Al (Fm-3m), randomly distributed substitutional Ag on Al sites, defect-to-lattice-site ratio 5.8:100 by PBEsol => shortest distance from Ag to the nearest Ag 2.90 Å, shortest distance from Ag to the nearest Al 2.80 Å, shortest distance from Al to the nearest Al 2.81 Å
Cu (Fm-3m), randomly distributed substitutional Ag on Cu sites, defect-to-lattice-site ratio 25.0:100 by PBEsol => shortest distance from Ag to the nearest Ag 2.62 Å, shortest distance from Ag to the nearest Cu 2.52 Å, shortest distance from Cu to the nearest Cu 2.42 Å